According to DFT-r2SCAN, Ba on Hf's site next to Sr on Hf's site in monoclinic HfO2 (P21/c) has a binding energy E<sub>b</sub> (> 0 is attractive) for (Ba<sub>Hf</sub>–Sr<sub>Hf</sub>)<sup>4-</sup> formed from Ba<sub>Hf</sub><sup>2-</sup> + Sr<sub>Hf</sub><sup>2-</sup> of -0.29 eV.
According to DFT-HSE06, a magnesium–gallium defect pair (Mg<sub>Si</sub>–Ga<sub>Si</sub>) in α-quartz silica (remark: the host may rearrange around Mg_Si(0)) has a binding energy E<sub>b</sub> (> 0 is attractive) for neutral pair from neutral constituents of 2.37 eV.
According to DFT-r2SCAN, a zinc–magnesium defect pair (Zn<sub>Ga</sub>–Mg<sub>Ga</sub>) in zinc-blende gallium arsenide has a binding energy E<sub>b</sub> (> 0 is attractive) for (Mg<sub>Ga</sub>–Zn<sub>Ga</sub>)<sup>2-</sup> formed from Mg<sub>Ga</sub><sup>1-</sup> + Zn<sub>Ga</sub><sup>1-</sup> of -0.29 eV.
According to DFT-HSE06, Mg on Ga's site next to Si on Ga's site in wurtzite GaN (P63mc) has a binding energy E<sub>b</sub> (> 0 is attractive) for E<sub>F</sub> at the VBM of 0.44 eV, a binding energy E<sub>b</sub> (> 0 is attractive) for E<sub>F</sub> at midgap of 0.57 eV, a binding energy E<sub>b</sub> (> 0 is attractive) for E<sub>F</sub> at the CBM of 0.57 eV and a binding energy E<sub>b</sub> (> 0 is attractive) for neutral pair from neutral constituents of 3.64 eV.
According to DFT-HSE06, a vacancy–indium defect pair (V<sub>Ga</sub>–In<sub>Ga</sub>) in beta-gallium oxide (C2/m, monoclinic) (remark: In_Ga–v_Ga can rearrange into a lower defect; v_Ga can rearrange into a lower defect) has a binding energy E<sub>b</sub> (> 0 is attractive) for (In<sub>Ga</sub>–V<sub>Ga</sub>)<sup>0</sup> formed from In<sub>Ga</sub><sup>0</sup> + V<sub>Ga</sub><sup>0</sup> of 0.00 eV and a binding energy E<sub>b</sub> (> 0 is attractive) for (In<sub>Ga</sub>–V<sub>Ga</sub>)<sup>1-</sup> formed from In<sub>Ga</sub><sup>0</sup> + V<sub>Ga</sub><sup>1-</sup> of 0.20 eV.
According to DFT-r2SCAN, a vacancy of Sn next to interstitial H in alpha-SnO (P4/nmm) has a binding energy E<sub>b</sub> (> 0 is attractive) for (V<sub>Sn</sub>–H<sub>i</sub>)<sup>1-</sup> formed from V<sub>Sn</sub><sup>2-</sup> + H<sub>i</sub><sup>1+</sup> of 1.72 eV.
According to DFT-HSE06, a lithium–carbon defect pair (Li<sub>i</sub>–C<sub>Si</sub>) in diamond cubic silicon has a binding energy E<sub>b</sub> (> 0 is attractive) for (C<sub>Si</sub>–Li<sub>i</sub>)<sup>1+</sup> formed from C<sub>Si</sub><sup>0</sup> + Li<sub>i</sub><sup>1+</sup> of -0.19 eV.
According to DFT-r2SCAN, Y on Zr's site next to Y on Zr's site in HfZrO4 (Pc) (an ordered alloy) has a binding energy E<sub>b</sub> (> 0 is attractive) for (Y<sub>Zr</sub>–Y<sub>Zr</sub>)<sup>0</sup> formed from Y<sub>Zr</sub><sup>0</sup> + Y<sub>Zr</sub><sup>0</sup> of 0.18 eV and a binding energy E<sub>b</sub> (> 0 is attractive) for (Y<sub>Zr</sub>–Y<sub>Zr</sub>)<sup>2-</sup> formed from Y<sub>Zr</sub><sup>1-</sup> + Y<sub>Zr</sub><sup>1-</sup> of -0.17 eV.
At the PBE0 level, Li on Zn's site next to Li on Zn's site in InGaZnO4 (P2/m) (an ordered alloy) (remark: the host may rearrange around Li_Zn–Li_Zn(0)) shows a binding energy E<sub>b</sub> (> 0 is attractive) for (Li<sub>Zn</sub>–Li<sub>Zn</sub>)<sup>0</sup> formed from Li<sub>Zn</sub><sup>0</sup> + Li<sub>Zn</sub><sup>0</sup> of 0.31 eV.
At the PBE0 level, N on O's site next to Y on Al's site in alpha-Al2O3 (R-3c) (remark: N_O–Y_Al(+4) may not be converged; the host may rearrange around N_O–Y_Al(+4)) shows a binding energy E<sub>b</sub> (> 0 is attractive) for (N<sub>O</sub>–Y<sub>Al</sub>)<sup>4+</sup> formed from N<sub>O</sub><sup>3+</sup> + Y<sub>Al</sub><sup>1+</sup> of 0.84 eV.
According to DFT-HSE06, Al on In's site next to Ga on In's site in bixbyite In2O3 (Ia-3) has a binding energy E<sub>b</sub> (> 0 is attractive) for Fermi level at the host's own trapped hole's level of -0.02 eV, a binding energy E<sub>b</sub> (> 0 is attractive) for E<sub>F</sub> at midgap of -0.14 eV, a binding energy E<sub>b</sub> (> 0 is attractive) for E<sub>F</sub> at the CBM of -0.14 eV and a binding energy E<sub>b</sub> (> 0 is attractive) for neutral pair from neutral constituents of -0.14 eV.
At the DFT-r2SCAN level, a vacancy–titanium defect pair (V<sub>Hf</sub>–Ti<sub>Hf</sub>) in hafnon (hafnium silicate) (remark: the host may rearrange around Ti_Hf–v_Hf(+2); the host may rearrange around v_Hf(+2)) shows a binding energy E<sub>b</sub> (> 0 is attractive) for (Ti<sub>Hf</sub>–V<sub>Hf</sub>)<sup>2+</sup> formed from Ti<sub>Hf</sub><sup>0</sup> + V<sub>Hf</sub><sup>2+</sup> of 0.64 eV.